GeHMnNd [P4/nmm, no. 129] was studied in r²SCAN, where its largest spin moment within a sphere without 4f moments equals 3.73 μB.
Within r²SCAN, Dy2Ru2O7 [Fd-3m] is found to have a largest spin moment within a sphere without 4f moments of 1.17 μB.
Within r²SCAN, Cu$_{4}$DyMnP$_{3}$ [Pnma, no. 62] is found to have a largest spin moment within a sphere without 4f moments of 3.89 μB and a best other order less best altermagnet of -72 meV per magnetic atom.
Within r²SCAN, FeSiSm [P4/nmm, no. 129] is found to have a largest spin moment within a sphere without 4f moments of 2.41 μB.
CoGeHo [Pnma, no. 62] was studied in r²SCAN, where its largest spin moment within a sphere without 4f moments equals 1.28 μB, its mean spin splitting in the top 1 eV of filled states equals 0.033 eV, its mean spin splitting in the bottom 1 eV of empty states equals 0.053 eV, its largest spin polarisation of a current equals 20 % and its best other order less best altermagnet equals 0.8 meV per magnetic atom.
trigonal PrCrTeO6 [P-31c] was studied in r2SCAN+U, where its largest spin moment within a sphere without 4f moments equals 2.43 μB.
ErMn6Ge6 [P6/mmm] was studied in r²SCAN, where its largest spin moment within a sphere without 4f moments equals 2.44 μB and its best other order less best altermagnet equals -178 meV per magnetic atom.
IrNd$_{6}$O$_{12}$ [R$\bar{3}$, no. 148] was studied in r²SCAN, where its largest spin moment within a sphere without 4f moments equals 1.23 μB.
Within r²SCAN, DyFeGe2 [P21/m] is found to have a largest spin moment within a sphere without 4f moments of 1.75 μB.
Fe$_{4}$Ge$_{4}$Tm$_{3}$ [Immm, no. 71] was studied in r²SCAN, where its largest spin moment within a sphere without 4f moments equals 2.62 μB and its best other order less best altermagnet equals -182 meV per magnetic atom.
Cs$_{2}$Se$_{6}$Sm$_{2}$U [C2/m, no. 12] was studied in r2SCAN+rVV10, where its largest spin moment within a sphere without 4f moments equals 1.98 μB.
Within r2SCAN+U, BaDy2MnO5 [Pnma] is found to have a largest spin moment within a sphere without 4f moments of 3.95 μB and a best other order less best altermagnet of -1.6 meV per magnetic atom.